Calculated properties

r2SCAN predicts that HgPb3Se3Te (R3m) (at 6 GPa) has a density of 9.738 g cm⁻³, a mean nearest-neighbour distance of 2.820 Å, a shortest Pb–X distance (X in the first shell) of 3.002 Å, a largest Pb–ligand distance in the first coordination shell of 3.276 Å and a change in cell volume of -21.83 %. r2SCAN predicts that Mg2PbSiAs4 (I-4) has a density of 4.623 g cm⁻³, a mean nearest-neighbour distance of 2.469 Å, a unit-cell parameter a of 6.018 Å, a c-axis length of 11.58 Å and a mean Pb-site bond distance (CN = 4) of 2.713 Å.